Simulation summary

An isolated sheet of Bi$_{2}$Se$_{2}$Te was studied in PBE, where its lattice constant a equals 4.271 Å, its mean distance to the nearest neighbour equals 2.969 Å, its height between the outermost atoms equals 7.315 Å, its shortest distance from Te to its first shell of neighbours equals 3.267 Å and its longest distance from Te to its first shell of neighbours equals 3.267 Å.
Within PBE+U, Rb3NaNi2F8 (space group P-3m1) is found to have a lattice constant a of 6.083 Å and a lattice constant c of 7.979 Å.
Within PBE, InGaN$_{2}$ (space group No. 8) (+0.8% strain applied along the [100] axis) is found to have a lattice constant a of 12.59 Å, a lattice constant b of 3.384 Å, a lattice constant c of 5.914 Å, a density of 6.357 g/cm³, a mean distance to the nearest neighbour of 2.026 Å and a shortest distance from In to its first shell of neighbours of 2.134 Å.
Within PBEsol, Ni$_{2}$InGe (space group No. 225) is found to have a lattice constant a of 6.039 Å, a density of 9.195 g/cm³ and a mean distance to the nearest neighbour of 2.615 Å.
Within PBEsol, Sr$_{2}$HfSnO$_{6}$ (space group No. 87) is found to have a lattice constant a of 5.703 Å, a lattice constant c of 8.232 Å, a density of 7.051 g/cm³, a mean distance to the nearest neighbour of 2.164 Å, a shortest distance from Sr to its first shell of neighbours of 2.598 Å and a longest distance from Sr to its first shell of neighbours of 2.851 Å.
Within rev-vdW-DF2, SnGeO$_{2}$ (space group No. 129) (-0.8% (001) biaxial strain) is found to have a lattice constant a of 3.699 Å, a lattice constant c of 9.268 Å, a density of 5.848 g/cm³, a mean distance to the nearest neighbour of 2.157 Å, a shortest distance from O to its first shell of neighbours of 2.102 Å and a longest distance from O to its first shell of neighbours of 2.211 Å.
alpha-cadmium indium selenide was studied in r2SCAN, where its lattice constant a equals 5.836 Å, its lattice constant c equals 6.031 Å, its density equals 5.319 g/cm³, its mean distance to the nearest neighbour equals 2.619 Å, its shortest distance from Cd to its first shell of neighbours equals 2.661 Å and its longest distance from Cd to its first shell of neighbours equals 2.661 Å. In the lab, it shows a = 5.823 Å (298 K, a = c) and a density of 5.54 g/cm³ (tetragonal pseudocubic).
Within PBEsol, rutile magnesium fluoride is found to have a lattice constant a of 4.625 Å, a lattice constant c of 3.055 Å, a density of 3.166 g/cm³ and a mean distance to the nearest neighbour of 1.984 Å. When it is measured, a = 4.65, c = 3.07 Å (C4 (rutile) type) and the density is 3.13 g/cm³ (given as specific gravity).